compound  case  functional  remark  free-surface segregation energy from a substitutional site in bulk Mo (negative if bound) (solute at its most stable site on either fracture surface) [eV]
In at the bcc Mo Σ3(110) twist grain boundary  one solute atom per 0.84 nm²  DFT-r2SCAN  not checked against measurements  -2.18